DFT results

compound, system, theory, remark, "Eth (thermochemical, 0 K) [eV]"
gas-phase dissociative ionization e⁻ + GaH3(SMe2) → GaH3 + Me2S⁺ + 2 e⁻, -, PBE0-D3(BJ)//ωB97X-D3(BJ), not checked against measurements, 9.23
ion-pair dissociation of gaseous Au(N2) into Au⁻ and N2⁺ by electron impact, -, r2SCAN-D4//ωB97X-D3(BJ), not checked against measurements, 13.34
gas-phase dissociative electron attachment e⁻ + dmbd → CH3C(CH2)C(CH)CH3 + H⁻, "parent molecule: 2,3-dimethyl-1,3-butadiene", B2GP-PLYP-D3(BJ)//ωB97X-D3(BJ), not checked against measurements, 4.21
gas-phase DEA pathway from Si2H5(NiPr2) to the fragment anion SiH3⁻ and its neutral counterpart SiH2(NiPr2), parent molecule: (diisopropylamino)disilane, B2GP-PLYP-D3(BJ)//ωB97X-D3(BJ), not checked against measurements, 1.84
the gas-phase dissociative electron attachment e⁻ + TaF4(NH2) → TaF3(NH2)⁻ + F, -, B2GP-PLYP-D3(BJ)//ωB97X-D3(BJ), not checked against measurements, 4.82
ion-pair production in the gas phase (e + WSF3 → WSF2⁺ + F⁻ + e), -, CCSD(T)//ωB97X-D3(BJ), not checked against measurements; some of this molecule's thresholds have a large triples correction, 10.21
gas-phase dissociative electron attachment e⁻ + SnMe3(SMe) → SnMe2(SMe)⁻ + CH3, -, PBE0-D3(BJ)//ωB97X-D3(BJ), not checked against measurements, 0.86
the gas-phase dissociative electron attachment e⁻ + Si(NMe2)(OH) → Si(NMe2)⁻ + OH, -, ωB97M-V//ωB97X-D3(BJ), not checked against measurements; a ground state's spin is unsure, 5.15
gas-phase dissociative electron attachment e⁻ + SiH2(NHMe2) → SiH2⁻ + HNMe2, -, ωB97M-V//ωB97X-D3(BJ), not checked against measurements, 0.41
gas-phase ion-pair formation e⁻ + HfCpCl2 → HfCl2⁺ + Cp⁻ + e⁻, -, PBE0-D3(BJ)//ωB97X-D3(BJ), not checked against measurements, 10.36
gas-phase dissociative ionization e⁻ + GeMe2I → GeMeI⁺ + CH3 + 2 e⁻, -, r2SCAN-D4//ωB97X-D3(BJ), not checked against measurements, 10.00
"dissociative attachment of a free electron to SO2Cl2 (gas phase, products SOCl2⁻ and O)", -, ωB97M-V//ωB97X-D3(BJ), not checked against measurements, 1.53
"dissociative attachment of a free electron to NbOCl (gas phase, products NbO⁻ and Cl)", -, B2GP-PLYP-D3(BJ)//ωB97X-D3(BJ), not checked against measurements; spin-contaminated, 3.48
gas-phase dissociative ionization e⁻ + LaCl2(NEtMe) → LaCl2⁺ + NEtMe + 2 e⁻, -, PBE0-D3(BJ)//ωB97X-D3(BJ), not checked against measurements, 9.59
gas-phase dissociative ionization e⁻ + InH(OMe) → In(OMe) + H⁺ + 2 e⁻, -, B2GP-PLYP-D3(BJ)//ωB97X-D3(BJ), not checked against measurements, 14.30
gas-phase dissociative ionization e⁻ + AsMe2(NHMe) → AsMe2 + NHMe⁺ (rearranged) + 2 e⁻, -, B2GP-PLYP-D3(BJ)//ωB97X-D3(BJ), not checked against measurements, 8.60
the gas-phase dissociative electron attachment e⁻ + HfO(OH)2 → HfO(OH) + OH⁻, -, CCSD(T)//ωB97X-D3(BJ), not checked against measurements, 3.40
the gas-phase ion-pair formation e⁻ + Ru(allyl)I(CO)2 → RuI(CO)2⁻ + allyl⁺ + e⁻, -, B2GP-PLYP-D3(BJ)//ωB97X-D3(BJ), not checked against measurements, 7.51
"dissociative attachment of a free electron to TiF(OH)3 (gas phase, products Ti(OH)3⁻ and F)", -, B2GP-PLYP-D3(BJ)//ωB97X-D3(BJ), not checked against measurements, 5.62
gas-phase dissociative ionization e⁻ + SnCp(OH) → Sn(OH) + Cp⁺ + 2 e⁻, -, CCSD(T)//ωB97X-D3(BJ), not checked against measurements, 11.14
the gas-phase ion-pair formation e⁻ + SnMe3(CH2SiMe3) → SnMe3⁻ + CH2SiMe3⁺ (rearranged) + e⁻, -, PBE0-D3(BJ)//ωB97X-D3(BJ), not checked against measurements, 7.85
gas-phase reaction e + W(CO)2(NO) → NO⁺ + W(CO)2 + 2e, -, ωB97M-V//ωB97X-D3(BJ), not checked against measurements, 12.30
the gas-phase ion-pair formation e⁻ + Mo(O)MeCl → Mo(O)Me⁺ + Cl⁻ + e⁻, -, PBE0-D3(BJ)//ωB97X-D3(BJ), not checked against measurements, 8.67
the gas-phase ion-pair formation e⁻ + Sn(CH2Ph)Cl3 → SnCl3⁻ + CH2Ph⁺ + e⁻, -, r2SCAN-D4//ωB97X-D3(BJ), not checked against measurements, 5.47